Calculated properties

Within r2SCAN+rVV10, the rubidium vanadium telluride RbV5Te8 (C2/m, monoclinic) is found to have a plasma frequency of 0.71 eV, a rms Fermi velocity of 1.14 ×10⁵ m/s, a resistivity times mean free path of 148 ×10⁻¹⁶ Ω m², a lowest plasma frequency of 0.60 eV, a highest plasma frequency of 0.80 eV and a resistivity times mean free path along best axis of 112 ×10⁻¹⁶ Ω m². Within r2SCAN meta-GGA, the Hf-Ni-Sn compound HfNi2Sn2 (P4/nmm, tetragonal) is found to have a mean interband ε2 from 800 to 2500 nm of 30. LaCu2Al9 (I41/amd) was studied in r2SCAN meta-GGA, where its wavelength (dip in reflectance) equals 420 nm and its reflectance (dip in reflectance) equals 69 %. Within r2SCAN+rVV10, RbCuCl3 (C2/c) is found to have a bulk over shear modulus of 2.22, a longitudinal sound speed of 3.02 km/s, a transverse sound speed of 1.60 km/s, a mean sound speed of 1.79 km/s, a Debye temperature of 183 K and a minimum lattice thermal conductivity of 0.41 W/(m K). AgSiTeO6 (C2/c, monoclinic) was studied in r2SCAN meta-GGA, where its electron mass (at 19° from [101]) equals 2.1 m_e, its electron mass (at 17° from [10−1]) equals 8.8 m_e and its electron mass (along b) equals 13 m_e. Within r2SCAN+rVV10, EuKPSe4 (P2_1/m, monoclinic) is found to have an elastic constant (C44) of 11.8 GPa, an elastic constant (C55) of 13.2 GPa, an elastic constant (C66) of 3.3 GPa, an elastic constant (C15) of -10.0 GPa, an elastic constant (C25) of 0.8 GPa and an elastic constant (C35) of 2.6 GPa. Within r2SCAN meta-GGA, the calcium copper silicide Ca2Cu3Si5 (Ibam, orthorhombic) is found to have a states at the Fermi level of 0.22 per eV per atom. Within r2SCAN+U, the chromium tantalum molybdenum oxide CrTaMoO6 (C2/c, monoclinic) is found to have a Curie temperature of 45 K, a mean field temperature of 100 K, a Curie Weiss temperature of 81 K, a magnon bandwidth of 43 meV, a spin wave stiffness of 8.4 meV Å² and an exchange stiffness of 0.17 pJ/m.